Calculations on Fe2MnSi [P4/mmm] with r²SCAN yield a mass density of 6.94 g/cm³, an energy relative to competing phases of 40 meV per atom, a cohesive energy of the solid of 4.53 eV/atom and a DOS at E_F of 0.30 per eV per atom. Calculations on Si3H [P-3m1, trigonal] with r2SCAN+D3 yield a mass density of 1.98 g/cm³ and an energy relative to competing phases of 38 meV per atom. Calculations on Li2BiTa3S6 [C2/m, monoclinic] with optB86b-vdW yield a mass density of 7.13 g/cm³, an energy relative to competing phases of 133 meV per atom and a DOS at E_F of 0.04 per eV per atom. With optB86b-vdW, we obtain for Bi2GeI2 [R-3m] a mass density of 6.72 g/cm³.